First-principles data

formula  space group  system  method  remark  result
M-phase (P21/c) Hf<sub>0.5</sub>Zr<sub>0.5</sub>O<sub>2</sub> (001) film with 4 layers of metal ions and vacuum on both sides  -  layered Hf/Zr ordering, 2 adsorbed H<sub>2</sub>O per face, 27 Å² surface cell  LDA on r2SCAN+rVV10 geometries  not checked against measurements; sensitive to the arrangement of H  absolute vacuum-level difference between the two surfaces 0.16 eV
rhenium  P6<sub>3</sub>/mmc  substitutional Ni solute on the Re site at the (0001) deformation fault (I2)  RPBE on r2SCAN geometries  not checked against measurements  ΔE<sub>seg</sub> (site adjacent to the fault plane, nearest position, negative = segregation favored) 0.148 eV; E<sub>seg</sub> at the most stable site near the fault, negative for binding 0.017 eV
Ge(100)-(2×1), with one H on each dimer atom  -  band of the Ge-H stretch of GeH bonded to three Ge (4 modes per cell) at the reacting site after the step Ge-H* + Hf(NEtMe)4 → Ge-Hf(NEtMe)3* + HNEtMe, 1.3 nm² cell  r2SCAN+rVV10  not checked against measurements; this method's intensities are noisy on Si and Ge, and weak ones by twofold or more; the product may have lower forms  IR intensity per cell from the dynamic dipole normal to the surface 91 km/mol
amorphous InGaZnO4 of low density (5.53 g/cm³)  -  O atom (bonded to 1 Ga and 3 Zn; to 2 Ga and 2 Zn without the defect; 3.44 Å from the defect) at interstitial H (charge -1; as a hydroxyl; nearest metals In at 2.5 Å, Ga at 2.6 Å, In at 2.8 Å, In at 2.8 Å and Zn at 2.9 Å)  r2SCAN  not checked against measurements; a learned potential made the glass; it may ionize in a larger cell; metals trap two of the electrons, and in HSE06 such forms are almost never as stable as charge +1; without the cell's charged background, about 0.2 eV higher per unit of positive charge; with the core hole its sign may differ  initial-state O 1s core-level shift (CLS) from the mean O binding energy in the defect-free film -0.33 eV; initial-state O 1s core-level shift (CLS) from the same atom's binding energy in the pristine structure -0.83 eV
clean Si(001)-2×1, strained by −3.0% in its plane  -  reaction P (second layer) + Si (top layer) → P (top layer) + Si (second layer) (direct exchange between the top two layers; the two bonded atoms swap places directly, with no adatom or vacancy to help), 2.22 nm² cell  transition-state theory on HSE06-D3(BJ)//r2SCAN+rVV10  not checked against measurements  log10 of the rate coefficient for crossing the barrier, in s⁻¹, at 400 °C 2.5; log10 of the rate coefficient for crossing the barrier, in s⁻¹, at 600 °C 5.1; log10 of the rate coefficient for crossing the barrier, in s⁻¹, at 800 °C 6.6; log10 of the rate coefficient for crossing the barrier, in s⁻¹, at 1000 °C 7.7
the Σ21 (4-21)[11-2] symmetric tilt grain boundary in rock-salt TaC  -  -  r2SCAN  not checked against measurements  ideal work of separation 3.36 J/m2
CHC* → C2* + H* on Al/Rh-terminated RhAl(110)  -  -  rev-vdW-DF2  this method missed its lab check  E<sub>a</sub> from the adsorbed reactant 1.20 eV
Au adatom on free-standing 1H-MoSe<sub>2</sub> monolayer with a MoSe_3 vacancy cut from the upper face, one Mo removed with three of its Se neighbours  -  adsorption geometry, approach from the underside  r2SCAN+rVV10  -  QTAIM charge of Au -0.22 e; Hirshfeld moment on Au 0.03 μB; total magnetic moment 1 μB; r<sub>min</sub>(Au–Se) 2.67 Å; r<sub>min</sub>(Au–Mo) 2.70 Å
the gas-phase reaction TiCl4 + HF → TiFCl3 + HCl  -  -  PBE0-D3(BJ)  -  magnitude of the imaginary frequency at the transition state 513 1/cm; length of the F-H bond being cleaved at the first-order saddle point 1.179 Å; length of the Ti-Cl bond being cleaved at the first-order saddle point 2.546 Å; d<sub>TS</sub>(Cl-H), forming bond 1.507 Å; d<sub>TS</sub>(Ti-F), forming bond 1.965 Å
TiN(100) (clean surface)  -  C atom (bonded to H, C and N; one of 2 alike) of intact adsorbed 1,3-dimethylimidazol-2-ylidene, adsorption density 0.86 nm⁻²  r2SCAN+rVV10  -  r(C-H) 1.08 Å; bond distance R(C–C) 1.35 Å; r(C-N) 1.38 Å; vertical offset Δz from the highest non-H atom of the pre-adsorption surface 4.5 Å
Ca<sub>3</sub>Ag<sub>2</sub>Al<sub>7</sub>  R-3m  r²SCAN geometry  PBEsol + Boltzmann transport with a constant relaxation time  the same calculation in r2SCAN missed its lab check on Hall coefficients for a constant mean free path; the mean Hall coefficient's sign depends on the scattering that is assumed  ordinary low-field Hall coefficient R<sub>H</sub> for B ∥ a at 295 K (negative for electrons) -0.851 ×10⁻¹⁰ m³/C; low-field ordinary R<sub>H</sub> (295 K, H ∥ c) 1.68 ×10⁻¹⁰ m³/C; 295 K ordinary Hall coeff. (low field, avg. over directions, − for electrons, + for holes) -0.008 ×10⁻¹⁰ m³/C
the reaction Rh(acac)3* + H* → Rh(acac)2* + Hacac* on Rh(211)  -  Hacac: acetylacetone (enol), acac: acetylacetonate  harmonic transition-state theory on optB88-vdW//rev-vdW-DF2  the same calculation in rev-vdW-DF2 missed its lab check on barriers; the saddle is only one stage's, and another may be higher; DFT didn't follow the whole path  log10 k<sub>fwd</sub> (s⁻¹ per site, unit coverages) at 200 °C -2.8; log10 k<sub>fwd</sub> (s⁻¹ per site, unit coverages) at 300 °C 0.0; log10 k<sub>fwd</sub> (s⁻¹ per site, unit coverages) at 400 °C 1.9; log10(k<sub>rev</sub>/s⁻¹) at 300 °C, per site at unit coverages -16.5
single Mo atom on bicrystalline freestanding monolayer h-BN, 21.8° tilt boundary, 5-7 ring structure with N-N bonds  -  -  r2SCAN+rVV10  not checked against measurements; a trap on the path costs more to leave; from below, a trap on the path costs more to leave; the highest hop lies on one face, not in the crossing  activation energy for passing through the sheet from above, starting from the landing site 0.84 eV; penetration barrier from below, relative to the landing site 0.81 eV
gaseous Ir(CH2CHCHCH2)Cp  -  at 10 Pa with 100 Pa N<sub>2</sub> as the bath gas  unimolecular rate theory on PBE0-D3(BJ)  the same calculation in ωB97M-V missed its lab check on main-group rates; the fastest channel needs a change of spin, so may be far slower  log10(k<sub>max</sub> / s⁻¹) for total one-step unimolecular decomposition at 100 °C, with k<sub>max</sub> an upper bound -38.8; log10(k<sub>max</sub> / s⁻¹) for total one-step unimolecular decomposition at 200 °C, with k<sub>max</sub> an upper bound -26.9; log10(k<sub>max</sub> / s⁻¹) for total one-step unimolecular decomposition at 300 °C, with k<sub>max</sub> an upper bound -19.2; log10(k<sub>max</sub> / s⁻¹) for total one-step unimolecular decomposition at 400 °C, with k<sub>max</sub> an upper bound -13.7; temperature for an upper-limit total one-step unimolecular decomposition rate of 0.01 s⁻¹ 780 °C
otherwise bare Si(001)-2×1 with one As atom paired with the first atom in its dimer  -  reaction Cl* + H* → HCl(g) (recombinative desorption) at neighbouring atoms of two dimers in one row (Si-Cl and Si-H), A = 2.36 nm² per surface cell  rev-vdW-DF2//r2SCAN+rVV10  not checked against measurements  ΔE<sub>rxn</sub> (separated products) 2.74 eV; energy of reaction to the adsorbed products (desorption not included) 2.77 eV; desorption energy of the volatile product -0.03 eV
gas-phase dissociative ionization e⁻ + PtHMe3 → PtMe3 + H⁺ + 2 e⁻  -  -  CCSD(T)//ωB97X-D3(BJ)  not checked against measurements  thermochemical reaction threshold ΔE(0 K) 16.00 eV
gaseous ReCl2  -  -  PBE0-D3(BJ)  -  energy of the quartet relative to the sextet 82.9 kJ/mol
Si(CH<sub>3</sub>)<sub>3</sub>(OH)(ads) → Si(CH<sub>3</sub>)<sub>2</sub>(OH)(ads) + CH<sub>3</sub>(ads) on Ru(0001)  -  -  rev-vdW-DF2  -  transition-state Si–C bond length for the bond being broken 1.99 Å; ν‡ (magnitude of the imaginary frequency, fixed slab) 193 1/cm; net Bader charge of the adsorbate at the transition state -0.03 e; ΔE<sub>ZPE</sub>‡ for the forward reaction -0.04 eV
perovskite SrTiO3  -  (001) film clamped to the lattice of SrMoO3, space group Ima2, pseudocubic axes a ≤ b  LDA  not checked against measurements; omits the quantum motion that keeps real SrTiO3 non-polar  mean Ti polar displacement along the a axis 0.092 Å; mean Ti polar displacement along the b axis 0.092 Å; mean Ti polar displacement ⟨u<sub>c</sub>⟩ 0.000 Å
In(SiH<sub>3</sub>)<sub>2</sub>⁻ + SiH<sub>3</sub> channel of dissociative attachment to In(SiH<sub>3</sub>)<sub>3</sub> in the gas phase  -  -  CCSD(T)//ωB97X-D3(BJ)  not checked against measurements  thermochemical reaction threshold ΔE(0 K) 0.54 eV
amorphous AlF3  -  reaction Al(C2H5)* + 2 F* → Al vacancy + AlF2(C2H5)(g) at a top Al atom (originally bonded to 5 F), 1.39 nm² cell  ωB97M-V//r2SCAN+rVV10  not checked against measurements; one site of one small amorphous model  energy required for desorption of the etch product 4.08 eV
bixbyite In2O3  Ia-3  Cu on In's site, S6-symmetric In site, neutral, 2 unpaired electrons  r2SCAN  -  minimum principal value of the onsite force-constant tensor Φ<sub>ii</sub> of the copper atom 10.9 eV/Å²; on-site force constant of Cu along the intermediate principal axis 13.9 eV/Å²; on-site force constant of Cu along the stiffest direction 13.9 eV/Å²
wurtzite-type AlN with magnesium substituted on 16.7% and tantalum on 8.33% of the cation sites  -  (0001) film, 0% epitaxial strain, one Al<sub>36</sub>Mg<sub>8</sub>Ta<sub>4</sub>N<sub>48</sub> SQS supercell, single-domain state  r2SCAN+rVV10  -  clamped-ion piezoelectric stress constant e33 -0.45 C m⁻²; relaxed-ion minus clamped-ion piezoelectric constant e33 2.27 C m⁻²; clamped-ion elastic modulus C33 426 GPa
t-phase ZrO<sub>2</sub> (space group P42/nmc) with 12.5 cation% Lu and 12.5 cation% Ta  -  fully relaxed, single Zr<sub>24</sub>Lu<sub>4</sub>Ta<sub>4</sub>O<sub>64</sub> SQS  r2SCAN+rVV10  this method missed its lab check  energy relative to the polar orthorhombic Pca2_1 phase 4.4 meV per formula unit
P-doped Ge (Fd-3m, 6.8×10²⁰ cm⁻³, 1.56 at.% substitutional P)  -  periodic charge-neutral doping, pristine r2SCAN lattice constants, SOC not included, using the L-valley conduction band edge  TASK on r2SCAN geometries  the same calculation in HSE06 missed its lab check; the sampled k-points may miss some valleys  optical gap widening in a charged cell of the undoped host with as many extra electrons and a uniform positive background 0.530 eV; m*<sub>opt</sub> (undoped host + jellium, same electron concentration) 0.166 m₀; unscreened plasma energy ħω_p of the undoped host at the same electron density in jellium 2.38 eV
Ru(C6H6)(chd) adsorbed on Ru/Si-terminated CsCl-type RuSi(110)  -  chd: 1,3-cyclohexadiene  RPBE//rev-vdW-DF2  the same calculation in rev-vdW-DF2 missed its lab check  adsorption energy E<sub>ads</sub> (negative = bound) 0.45 eV; formation energy relative to Ru(s), CH<sub>4</sub>(g) and H<sub>2</sub>(g) 15.78 eV
free-standing monolayer 1T-HfS2  -  -  rev-vdW-DF2  such values missed their lab check  VBM relative to the vacuum level -6.52 eV
the gas-phase reaction GaMe → Ga + Me  -  -  ωB97M(2)//PBE0-D3(BJ)  not checked against measurements  BDE at 298 K 264.8 kJ mol⁻¹
gas-phase reaction Zr(OtBu)4 → Zr(OtBu)3 + OtBu  -  -  a collision-limit estimate on ωB97M-V//PBE0-D3(BJ)  not checked against measurements  log10 of an upper bound on the high-pressure rate constant in s⁻¹ at 200 °C -33.9; log10 of an upper bound on the high-pressure rate constant in s⁻¹ at 300 °C -24.5; log10 of an upper bound on the high-pressure rate constant in s⁻¹ at 400 °C -17.9
ZnO  P63mc  slip by 1/3[1-100] on (0001), in the glide set, with 2×10²⁰ free electrons per cm³  HSE06 on r2SCAN geometries  not checked against measurements  unstable stacking fault energy γ<sub>usf</sub> with relaxation only normal to the slip plane 1015 mJ/m²; generalized stacking fault energy (GSFE) at the end of the slip path, relaxed only normal to the fault plane 79.8 mJ/m²
SiO<sub>2</sub>-on-silicon system with (110) substrate orientation  -  O atom (bonded to 2 Si at 1.59 to 1.72 Å with an angle of 130°; 2.3 Å from the defect's centre; 1.2 Å into the amorphous SiO2 from the interface) at interstitial H (charge -1; 0.1 Å into the Si from the interface) in a stack  HSE06  one small model of the interface  ground-state O partial charge from intrinsic atomic orbitals -0.95 e
Nb2OsB2  P4/mnc  r2SCAN structure  HSE06  -  average carrier speed at the Fermi level 3.94 ×10⁵ m/s